DFT results

According to PBEsol, BaSrHfTiO6 [Pmmm, #47] has a calculated VBM–CBM gap of 2.4 eV.
At the WC level, rutile hafnium oxide (uniaxially strained by -3% along [100]) shows a calculated VBM–CBM gap of 3.9 eV. Measurements on HfO2 (phase not stated) find a band gap of 6.0 eV (gate oxide).